Computed values

| crystal | symmetry | case | functional | remark | result |
|---|---|---|---|---|---|
| GaAl₅As₄Sb₂ | #156 | neutral antisite Sb on the As sublattice (Sb_As) (site 3 of 4), 48-atom cell, from the pure elements | PBEsol | - | E_f 0.72 eV |
| BaCaMgAu₂ | #119 | neutral Ca vacancy (V_Ca), 25-atom cell | HSE06 | - | average DOS within approximately ±0.4 eV of the Fermi level 0.498 states/eV per atom |
| LuH₂Br | #166 | - | PET-OMAD-S+D3(BJ) (machine-learned potential) | - | min. optical phonon freq. at Γ (imag. as negative) 54.02 cm-1 |
| GdLuO₃ | #62 | - | HISS | - | magnetic moment per atom 1.40 μ_B/atom |
| Ir₃ZnGa₂ | #123 | - | PBEsol | - | average DOS within approximately ±0.2 eV of the Fermi level 0.187 states/eV per atom; G_VRH 101.6 GPa; Hill Young's modulus E_H 267.8 GPa; elastic stiffness coefficient c11 370.2 GPa; elastic stiffness coefficient c12 185.8 GPa; elastic stiffness coefficient c13 181.0 GPa |
| YNi₄Zn₈ | #12 | Pt substitutional on Ni (Pt_Ni), 1 in 8 | HSE06 | - | average DOS within approximately ±0.4 eV of the Fermi level 0.384 states/eV per atom |
| Pd₃AgCu₂ | #123 | neutral Pd vacancy (V_Pd) (8-fold site), 24-atom cell | r2SCAN | - | mean radial displacement of the defect's first coordination shell (positive outward) -0.145 Å; maximum host-atom displacement Δr_max 0.145 Å |
| W4MoSi10 | C2/m | - | MACE-MPA-0 (machine-learned potential) | - | E_form -0.39 eV per atom |
| KAuO2 | Cmcm | - | HSE06 | - | calculated minimum direct band gap 3.861 eV |
| Sr₂AlNbO₆ | #225 | Ta substitutional on Sr (Ta_Sr), 1 in 8 | TASK | - | net spin magnetisation per cell 0.993 μB; largest on-site spin moment 0.719 μB |
| WC-type ZrTe | - | Cd substitutional on Zr (Cd_Zr), 1 in 18 | r2SCAN | - | cell length a 3.815 Å; unit cell dimension c 3.890 Å; average nearest-neighbor distance at the 6-coordinate dopant site 3.004 Å; relative variation of the volume per atom 1.065 % |
| NbMoSe₄ | #12 | - | rVV10 | - | E_form -0.69 eV per atom |
| Sc₆CuTe₂ | #189 | - | r2SCAN | - | cell length a 7.769 Å; unit cell dimension c 3.776 Å; mass per unit volume 4.951 g/cm3; average nearest-neighbor distance ⟨d_NN⟩ 2.868 Å; average distance from Te to its 9 nearest neighbors 3.031 Å |
| VRu | - | film with its surfaces parallel to the (110) planes, about 13 Å thick, with Pt for the outermost Ru | PBEsol | - | WF 5.08 eV |
| Cr | Im-3m | - | PBEsol+DMFT | - | long-time d-shell moment in the paramagnet (maximum over sites) 0.122 μB; instantaneous d-shell moment (maximum over sites) 1.935 μB |
| LaRu₂Si₂N | #139 | Ge substitutional on Si (Ge_Si), 25% Ge | PBEsol+DMFT | - | long-time d-shell moment in the paramagnet (maximum over sites) 0.054 μB; instantaneous d-shell moment (maximum over sites) 1.433 μB |
| ZrCo₃Ni₃Si₆ | #35 | - | LDA | - | average DOS within approximately ±0.4 eV of the Fermi level 0.674 states/eV per atom |
| C15 TiCo₂ | - | Cu substitutional on Co (Cu_Co), 1 in 16 | PBEsol | - | substitution energy 0.64 eV |
| Mg₂Ni₃As | #166 | Mn substitutional on Ni (Mn_Ni), 1 in 12 | r²SCAN+rVV10 | - | substitution energy 0.39 eV |
| (101̄1)-oriented Rh₃Sn₄ surface | #166 | 3.5 Å film | r2SCAN | - | average nearest-neighbor distance ⟨d_NN⟩ 2.593 Å; z_max − z_min of the slab's atomic positions 2.225 Å; shortest interatomic distance d_min 2.572 Å |
| Pt2NiCu3 | C2/m | (110) surface, 10.1 Å film | HSE06 | doubtful: it includes the strain energy of another functional's geometry | γ_surf 2.04 J/m2 |
| Ge₄Si₇C | #146 | neutral Si vacancy (V_Si) (site 2 of 5), 24-atom cell | rev-vdW-DF2 | doubtful: the moment doesn't fit the electron count, so bands are partly filled on this k-mesh | net spin magnetisation per cell 0.520 μB; largest on-site spin moment 0.099 μB |
| Zr₃O₂ | - | film with its surfaces parallel to the (101̄1) planes, about 12 Å thick, with Ti for the outermost Zr | PBEsol | - | largest on-site spin moment 0.237 μB |
| Zr₆B₂CS₃ | #2 | neutral interstitial H (Hᵢ), 36-atom cell | r²SCAN+SOC | - | average DOS within approximately ±0.4 eV of the Fermi level 0.306 states/eV per atom |
| (100)-oriented Ta₃Ge₂ surface | #127 | 13.6 Å film | HSE06 | - | calculated electronic band gap 0.00 eV |
| CrNbCN | #123 | neutral interstitial O (Oᵢ), 32-atom cell, from the pure elements | r2SCAN | doubtful: it includes the strain energy of another functional's geometry | E_f 2.87 eV |
| HfMoSi | P-62m | (10-10) surface, 6.1 Å film | HSE06 | - | calculated electronic band gap 0.00 eV |
| NiCu₂Sn₄ | #12 | - | PBEsol | - | average DOS within approximately ±0.4 eV of the Fermi level 0.398 states/eV per atom |
| (110)-oriented Ba₂As surface | #225 | 13.6 Å film | r2SCAN | - | WF 2.41 eV |
| Y₂Rh₃Ge | #166 | Ca substitutional on Y (Ca_Y), 1 in 8 | r2SCAN | - | average DOS within approximately ±0.4 eV of the Fermi level 0.515 states/eV per atom |
| WSnS₄ | #8 | two-dimensional (2D) nanosheet, 1 layer | r2SCAN | doubtful: it includes the strain energy of another functional's geometry | E_form -0.35 eV per atom |
| La2PdNiSb2 | P-6m2 | - | PET-OMat-S (machine-learned potential) | - | K_0 78 GPa |